{"compound": "RbUO3Br", "space_group": "No. 11", "method": "r2SCAN meta-GGA", "energy separation between the two highest valence bands [eV]": 0.13}
{"compound": "C5H7N9", "space_group": "Pc", "method": "r2SCAN+rVV10", "energy separation between the two highest valence bands [eV]": 0.00}
{"compound": "CsNa2CuBr4", "space_group": "Cmcm", "method": "r2SCAN+rVV10", "energy separation between the two highest valence bands [eV]": 0.00}
{"compound": "CsHI", "space_group": "Immm", "method": "r2SCAN+rVV10", "energy separation between the two highest valence bands [eV]": 0.00}
{"compound": "C12H19NOZn", "space_group": "No. 2", "method": "r2SCAN+rVV10", "energy separation between the two highest valence bands [eV]": 0.45}
{"compound": "BaPbHgO2Br2", "space_group": "No. 8", "method": "r2SCAN+rVV10", "energy separation between the two highest valence bands [eV]": 0.27}
{"compound": "KTlO2", "space_group": "No. 166", "method": "r2SCAN meta-GGA", "energy separation between the two highest valence bands [eV]": 0.00}
{"compound": "Rb2NaIrBr6", "space_group": "No. 164", "method": "r2SCAN+rVV10", "energy separation between the two highest valence bands [eV]": 0.01}
{"compound": "Cs2ZrBr2F4", "space_group": "No. 139", "method": "r2SCAN+rVV10", "energy separation between the two highest valence bands [eV]": 0.00}
{"compound": "C8H10N2O4", "space_group": "P-1", "method": "r2SCAN+rVV10", "energy separation between the two highest valence bands [eV]": 0.02}
{"compound": "CsBaSiO3(OH)", "space_group": "P21", "method": "r2SCAN meta-GGA", "energy separation between the two highest valence bands [eV]": 0.00}
{"compound": "SnB2S4", "space_group": "No. 66", "method": "r2SCAN meta-GGA", "energy separation between the two highest valence bands [eV]": 0.70}
{"compound": "tetragonal double perovskite barium holmium tantalate", "method": "r2SCAN meta-GGA", "energy separation between the two highest valence bands [eV]": 0.00}
{"compound": "C20H24N2O10", "space_group": "No. 2", "method": "r2SCAN+rVV10", "energy separation between the two highest valence bands [eV]": 0.41}
{"compound": "Sr2BiAlTe5", "space_group": "Cmc21", "method": "r2SCAN+rVV10", "energy separation between the two highest valence bands [eV]": 0.09}
{"compound": "IrPTe", "space_group": "No. 198", "method": "r2SCAN meta-GGA", "energy separation between the two highest valence bands [eV]": 0.25}
{"compound": "CsLi6NbO6", "space_group": "No. 166", "method": "r2SCAN meta-GGA", "energy separation between the two highest valence bands [eV]": 0.13}
{"compound": "RbLiTiO3", "space_group": "Cmcm", "method": "r2SCAN meta-GGA", "energy separation between the two highest valence bands [eV]": 0.00}
{"compound": "C14H16N2O3", "space_group": "No. 2", "method": "r2SCAN+rVV10", "energy separation between the two highest valence bands [eV]": 0.46}
{"compound": "Sr3Lu2O6", "space_group": "No. 139", "method": "r2SCAN meta-GGA", "energy separation between the two highest valence bands [eV]": 0.00}
{"compound": "C18H11ClN2S", "space_group": "No. 2", "method": "r2SCAN+rVV10", "energy separation between the two highest valence bands [eV]": 0.05}
{"compound": "Ti2Pt2InSb", "space_group": "I-42d", "method": "r2SCAN meta-GGA", "energy separation between the two highest valence bands [eV]": 0.00}
{"compound": "RbLiHfF6", "space_group": "No. 163", "method": "r2SCAN meta-GGA", "energy separation between the two highest valence bands [eV]": 0.00}
{"compound": "C5H14AsNO4", "space_group": "No. 4", "method": "r2SCAN+rVV10", "energy separation between the two highest valence bands [eV]": 0.00}
{"compound": "LiCdPaS4", "space_group": "No. 74", "method": "r2SCAN meta-GGA", "energy separation between the two highest valence bands [eV]": 0.16}
{"compound": "AgMgGaF6", "space_group": "P-31c", "method": "r2SCAN meta-GGA", "energy separation between the two highest valence bands [eV]": 0.00}
{"compound": "C9H4Cl6O4", "space_group": "No. 4", "method": "r2SCAN+rVV10", "energy separation between the two highest valence bands [eV]": 0.00}
{"compound": "CuZnRhF6", "space_group": "P42nm", "method": "r2SCAN meta-GGA", "energy separation between the two highest valence bands [eV]": 0.00}
{"compound": "RbK2GaI4", "space_group": "P2/m", "method": "r2SCAN+rVV10", "energy separation between the two highest valence bands [eV]": 0.63}
{"compound": "K4U3O8(AsO4)2", "space_group": "P21/c", "method": "r2SCAN meta-GGA", "energy separation between the two highest valence bands [eV]": 0.00}
{"compound": "C7H7Br2N", "space_group": "No. 14", "method": "r2SCAN+rVV10", "energy separation between the two highest valence bands [eV]": 0.00}
{"compound": "Cs2ThBr4Cl2", "space_group": "No. 12", "method": "r2SCAN+rVV10", "energy separation between the two highest valence bands [eV]": 0.09}